* Mg3Be2Se2Te3 in R3m, rhombohedral, -2% (0001) biaxial strain: PET-OMat-S (machine-learned potential) energy difference ΔE with respect to the unstrained lattice 5.455 meV atom⁻¹, ⟨σ_∥⟩ (tension positive) -1.696 GPa
* Hf2ZrSn2Se10 in P-3m1, +2% biaxial strain in the (0001) plane, other dimensions held: PET-MAD-S 1.6+D3(BJ) (machine-learned potential) energy difference ΔE with respect to the unstrained lattice 8.739 meV atom⁻¹, ⟨σ_∥⟩ (tension positive) 2.595 GPa